Calculated properties

compound  symmetry  system  theory  E_f [eV per atom]
Co3F10  P1  -  r2SCAN+U  -1.92
Rb2SrBeH6  #143  -  r2SCAN  -0.38
NbCo2As3  P-6m2  no spin  r2SCAN+rVV10  -0.40
Sc3RhB2  #47  -  r2SCAN  -0.76
SrHfAs2  #166  -  r2SCAN  -1.33
InRuO3  P21/c  -  r2SCAN  -1.25
Ag4ZnS3  #4  -  r2SCAN+rVV10  -0.27
Pt2Ge3  #194  no spin  r2SCAN  -0.35
V4NiGa3  P-4m2  -  r2SCAN  -0.28
MnFeSi5  #10  -  r2SCAN  -0.15
Zn2TeSe  #115  -  r2SCAN+rVV10  -0.66
Sr3GaO2  Pnma  -  r2SCAN  -1.95
UReO6  P21/c  -  r2SCAN+rVV10  -2.48
Mo2OF4  #9  -  r2SCAN+U  -2.52
Ni3RuSb3  #12  -  r2SCAN+rVV10  -0.15
Ba2ZrMoO6  #123  -  r2SCAN+U  -3.15
Zr3O2  #36  -  r2SCAN  -2.33
FeTiAsSe2  #194  -  r2SCAN+rVV10  -0.52
Fe9Ge  #5  -  r2SCAN  0.05
InOsO4  #13  -  r2SCAN  -1.38
stannite Cu2ZnSiS4  I-42m  -  HSE06  -0.70
Ba2Y2S5  Pnma  -  r2SCAN  -2.36
MoMn3AlAs4  #11  -  r2SCAN+rVV10  -0.31
InThMo2N5  P3  -  r2SCAN+rVV10  -0.81